Calculated properties

formula & system & functional & remark & ¹¹⁵In NQCC (C_Q) [MHz] \\
\hline
amorphous In-Ga-O with In:Ga = 1:1 & In atom (bonded to 6 O; to 5 O without the defect; 3.91 Å from the defect) at an O vacancy (charge +2; the missing O was bonded to 1 In and 2 Ga; nearest metals Ga at 1.8 Å, In at 1.9 Å, Ga at 2.9 Å, Ga at 3.2 Å and In at 3.7 Å) & HSE06 on r2SCAN geometries & such values missed their lab check, which had only other elements; a learned potential made the glass & -208 \\